Relaxed structures from a DFT study of the reaction Al(CH3)2Cl* → Al(CH3)2* + Cl* on Al/Co-terminated CoAl(110) precovered with 3.3 PF3 per nm²

They can include metastable forms and reference structures, such as a clean host or a free molecule. Learned potentials proposed many of the starting structures, and made any amorphous part.

A slab (Al32Co32F9P3), relaxed in rev-vdW-DF2 with the first 32 atoms held:
76
Lattice="9.8332 0 0 -3.2777 9.2708 0 0 0 25" pbc="T T F"
Al 0 0 6
Co 2.458 0 6
Al 4.917 0 6
Co 7.375 0 6
Co -0.819 2.318 6
Al 1.639 2.318 6
Co 4.097 2.318 6
Al 6.555 2.318 6
Al -1.639 4.635 6
Co 0.819 4.635 6
Al 3.278 4.635 6
Co 5.736 4.635 6
Co -2.458 6.953 6
Al 0 6.953 6
Co 2.458 6.953 6
Al 4.917 6.953 6
Co 0.819 1.159 8.007
Al 3.278 1.159 8.007
Co 5.736 1.159 8.007
Al 8.194 1.159 8.007
Al 0 3.477 8.007
Co 2.458 3.477 8.007
Al 4.917 3.477 8.007
Co 7.375 3.477 8.007
Co -0.819 5.794 8.007
Al 1.639 5.794 8.007
Co 4.097 5.794 8.007
Al 6.555 5.794 8.007
Al -1.639 8.112 8.007
Co 0.819 8.112 8.007
Al 3.278 8.112 8.007
Co 5.736 8.112 8.007
Al 4.92 0.002 10.024
Co 7.371 0.002 9.985
Al 1.636 2.314 10.022
Co 4.08 2.328 10.008
Al 6.556 2.316 10.024
Co 8.993 2.329 10.006
Al -1.639 4.639 10.025
Co 0.835 4.623 10.008
Al 3.281 4.64 10.02
Co 5.756 4.624 10.007
Co -2.455 6.95 9.986
Al -0.002 6.953 10.025
Co 2.441 6.968 10.007
Al 4.92 6.957 10.002
Co -0.802 9.255 10.006
Al 6.553 9.268 10.003
Co 0.805 1.139 11.916
Co 5.738 1.164 11.935
Co -0.816 5.798 11.935
Co 4.115 5.82 11.914
Co 5.736 8.112 11.938
Al 3.265 1.151 12.049
Al -0.004 3.462 12.049
Al 4.912 3.491 12.047
Al 1.653 5.795 12.047
Al 8.207 1.127 12.099
Co 2.461 3.48 12.117
Co 7.376 3.478 12.116
Al 6.545 5.822 12.101
Al -1.672 8.113 12.1
Co 0.822 8.116 12.116
Al 3.308 8.112 12.1
P 2.432 3.445 14.164
P 7.349 3.448 14.162
P 0.81 8.086 14.162
F 5.966 3.353 14.942
F 1.053 3.564 14.948
F 1.218 6.762 14.946
F 2.97 2.172 14.951
F 8.08 2.292 14.969
F 3.215 4.526 15.011
F 7.94 4.658 14.998
F -0.529 8.358 14.972
F 1.731 9.073 14.992
